DFT results

Compound & System & Theory & Remark & Result \\
\hline
rock-salt CaO with 1 Mg for Ca in 16 formula units & stress-free, space group Im-3m, pseudocubic axes a ≤ b ≤ c & PBEsol on r²SCAN+rVV10 geometries & not checked against measurements & average oxygen Born charge along a -2.34 e; average Z*bb(O) -2.34 e; mean O Born charge Z* parallel to the c axis -2.34 e \\
(La, Sc) co-doped Ruddlesden-Popper Sr4Ti3O10 (1 La on Sr sites and 1 Sc on Ti sites per 2 formula units) & minimum-energy arrangement found, unstressed, space group P1, Ruddlesden-Popper parent axes a ≤ b & PBEsol on r²SCAN+rVV10 geometries & not checked against measurements; the Ruddlesden-Popper cell can't hold tilts that may lower it & average oxygen Born charge along a -2.96 e; average Z*bb(O) -3.01 e; mean O Born charge Z* parallel to the c axis -2.83 e \\
rutile TiO2 codoped with 1 W_Ti and 2 N_O per 16 f.u. & lowest-energy arrangement found, fully relaxed cell, space group Fmm2, axes of the ideal rutile cell with a ≤ b & PBEsol on r²SCAN+rVV10 geometries & not checked against measurements & average oxygen Born charge along a -3.16 e; average Z*bb(O) -3.16 e; mean O Born charge Z* parallel to the c axis -3.79 e; average nitrogen Born charge along a -3.28 e; average Z*bb(N) -3.28 e; mean N Born charge Z* parallel to the c axis -3.48 e \\
perovskite BaTiO3 with 1 Ba replaced by La and 1 Ti by Sc in a supercell of 8 formula units & single SQS, zero stress, space group R3m, pseudocubic axes a ≤ b ≤ c & PBEsol on r²SCAN+rVV10 geometries & not checked against measurements & average oxygen Born charge along a -2.99 e; average Z*bb(O) -2.99 e; mean O Born charge Z* parallel to the c axis -2.99 e \\
16-formula-unit rock-salt MgO supercell with 1 Zr_Mg and 1 V_Mg & lowest-energy config. found, stress = 0, SG I4/mmm, pseudocubic a ≤ b ≤ c & PBEsol on r²SCAN+rVV10 geometries & not checked against measurements & average oxygen Born charge along a -2.03 e; average Z*bb(O) -2.03 e; mean O Born charge Z* parallel to the c axis -2.02 e \\